DFT results

| compound | symmetry | system | theory | remark | result |
|---|---|---|---|---|---|
| Ru2SrO6 | P-31m, #162 | substitutional platinum on the ruthenium site, 1 in 6 | HSE06 | - | calculated gap between filled and empty levels 0.000 eV |
| chalcopyrite MgSiP2 | - | substitutional rhodium on the magnesium site, 1 in 16 | MACE-MPA-0 (machine-learned potential) | - | substitution energy 1.04 eV |
| BiRhBaO6 | P312, #149 | neutral oxygen-site vacancy, 27-atom cell, from the pure elements | PBEsol | - | formation energy 1.42 eV |
| InGaSn2 | P4/mmm | Tl substituting for In, 1 in 8 | HSE06 | doubtful: the cells may differ in a second way, such as a distortion that only some of them made, so their differences needn't come from the stated change | substitution energy 0.54 eV |